First-principles data

compound, system, theory, remark, result
amorphous In-Ga oxide (In:Ga = 3:1), "In atom (neighbours O at 2.05, 2.08, 2.12, 2.17 and 2.18 Å; nearest metal In at 3.25 Å; 2.64 Å from the defect) at an O vacancy (charge +2; the missing O was bonded to 4 In; nearest metals In at 2.5 Å, In at 2.6 Å, In at 2.7 Å, In at 2.8 Å and Ga at 2.9 Å)", r2SCAN, "such values missed their lab check, which had only other elements; a learned potential made the glass; the sign means little, as η is near 1", ¹¹⁵In quadrupolar coupling constant C_Q 158 MHz; electric field gradient asymmetry parameter 0.97
non-crystalline In-Zn oxide of metal composition In:Zn = 5:1, "In atom (bonded to 6 O; to 5 O without the defect; 3.32 Å from the defect) at an O vacancy holding two H (charge 0; as two H on metals; the missing O was bonded to 3 In; nearest metals In at 2.0 Å, In at 2.1 Å, In at 2.2 Å, In at 3.3 Å and Zn at 3.3 Å)", r2SCAN, "such values missed their lab check, which had only other elements; a learned potential made the glass", ¹¹⁵In quadrupolar coupling constant C_Q -110 MHz; electric field gradient asymmetry parameter 0.57
non-crystalline In-Ga oxide of metal composition In:Ga = 2:1, "In atom (bonded to 5 O; 3.74 Å from the defect) (the lower in coupling of 2 such) at an O vacancy holding two H (charge 0; as two H on metals; the missing O was bonded to 2 In and 1 Ga; nearest metals Ga at 1.9 Å, In at 2.0 Å, In at 2.1 Å, In at 3.4 Å and In at 3.8 Å)", LAK on r2SCAN geometries, "such values missed their lab check, which had only other elements; a learned potential made the glass; the structure isn't a minimum in HSE06; includes a lasting rearrangement of the glass", ¹¹⁵In quadrupolar coupling constant C_Q -359 MHz
non-crystalline In-Zn oxide of metal composition In:Zn = 2:1, "In atom (bonded to 5 O; 3.96 Å from the defect) at an O vacancy holding two H (charge +2; as one H on metal and a hydroxyl; the missing O was bonded to 4 In; nearest metals In at 1.9 Å, In at 2.4 Å, In at 2.5 Å, In at 2.9 Å and Zn at 3.5 Å)", r2SCAN, "such values missed their lab check, which had only other elements; a learned potential made the glass", ¹¹⁵In quadrupolar coupling constant C_Q 413 MHz; electric field gradient asymmetry parameter 0.08
amorphous indium gallium zinc oxide with an atomic ratio of In:Ga:Zn = 4:1:1, "In atom (bonded to 5 O and 1 H; to 6 O without the defect; 2.01 Å from the defect) at an O vacancy holding one H (charge +1; as H on metal; the missing O was bonded to 4 In; nearest metals In at 2.1 Å, In at 2.3 Å, In at 2.5 Å, In at 2.6 Å and Ga at 3.3 Å)", HSE06 on r2SCAN geometries, "such values missed their lab check, which had only other elements; a learned potential made the glass; the sign means little, as η is near 1", ¹¹⁵In quadrupolar coupling constant C_Q -188 MHz
amorphous indium gallium zinc oxide with an atomic ratio of In:Ga:Zn = 3:2:1, "In atom (bonded to 5 O at 2.07 to 2.19 Å) (the higher in coupling of 2 such), quenched structure 6, no defects", HSE06 on r2SCAN geometries, "such values missed their lab check, which had only other elements; a learned potential made the glass", ¹¹⁵In quadrupolar coupling constant C_Q 171 MHz
non-crystalline In-Ga oxide of metal composition In:Ga = 1:2, "In atom (bonded to 6 O; 3.71 Å from the defect) at interstitial H (charge +1; as a hydroxyl; nearest metals Ga at 2.3 Å, In at 2.4 Å, In at 2.6 Å, Ga at 2.7 Å and In at 2.9 Å)", r2SCAN, "such values missed their lab check, which had only other elements; a learned potential made the glass", ¹¹⁵In quadrupolar coupling constant C_Q 192 MHz; electric field gradient asymmetry parameter 0.53
non-crystalline In-Zn oxide of metal composition In:Zn = 1:2, "In atom (bonded to 5 O; to 6 O without the defect; 2.32 Å from the defect) at an O vacancy holding one H (charge +1; as H on metal; the missing O was bonded to 1 In and 3 Zn; nearest metals Zn at 1.9 Å, Zn at 2.0 Å, In at 2.3 Å, Zn at 2.6 Å and Zn at 3.4 Å)", LAK on r2SCAN geometries, "such values missed their lab check, which had only other elements; a learned potential made the glass", ¹¹⁵In quadrupolar coupling constant C_Q 295 MHz
amorphous In₂O₃, "In atom (bonded to 5 O; 3.14 Å from the defect) at interstitial H (charge -1; as a hydroxyl; nearest metals In at 2.5 Å, In at 2.6 Å, In at 2.8 Å, In at 2.8 Å and In at 3.0 Å)", HSE06 on r2SCAN geometries, "such values missed their lab check, which had only other elements; a learned potential made the glass; it may ionize in a larger cell; metals trap two of the electrons, and in HSE06 such forms are almost never as stable as charge +1; includes a lasting rearrangement of the glass", ¹¹⁵In quadrupolar coupling constant C_Q -239 MHz
amorphous indium gallium zinc oxide with an atomic ratio of In:Ga:Zn = 10:1:1, "In atom (bonded to 5 O at 2.02 to 2.27 Å), quenched structure 6, no defects", r2SCAN, "such values missed their lab check, which had only other elements; a learned potential made the glass", ¹¹⁵In quadrupolar coupling constant C_Q -108 MHz; electric field gradient asymmetry parameter 0.74
non-crystalline In-Ga oxide of metal composition In:Ga = 1:1, "In atom (bonded to 5 O; to 6 O without the defect; 1.96 Å from the defect) at an O vacancy (charge +2; the missing O was bonded to 3 In and 1 Ga; nearest metals In at 2.0 Å, In at 2.1 Å, Ga at 2.3 Å, In at 2.5 Å and Ga at 3.3 Å)", LAK on r2SCAN geometries, "such values missed their lab check, which had only other elements; a learned potential made the glass", ¹¹⁵In quadrupolar coupling constant C_Q 301 MHz
amorphous In-Ga-Zn oxide (In:Ga:Zn = 5:1:6), "In atom (bonded to 5 O; 2.41 Å from the defect) at interstitial H (charge +1; as a hydroxyl; nearest metals In at 2.4 Å, Zn at 2.5 Å, In at 2.6 Å, In at 2.7 Å and In at 3.0 Å)", HSE06 on r2SCAN geometries, "such values missed their lab check, which had only other elements; a learned potential made the glass", ¹¹⁵In quadrupolar coupling constant C_Q 53 MHz